DFT results

α-cristobalite SiO2(101) with 4.9 single silanols per nm², band of the bend of OH bonded to Si (the 3rd highest in wavenumber of 3 such; one mode per cell) at the reacting site before the step Ge-O-H* + Hf(NMe2)4 → Ge-O-Hf(NMe2)3* + HNMe2 (earlier: GeCl4 binds at O-H and loses Cl as HCl, then H2O replaces the grafted group's Cl with OH, releasing HCl (three times)), 1.6 nm² cell by rev-vdW-DF2 (remark: not checked against measurements) => surface-normal component of the infrared intensity per cell 29 km/mol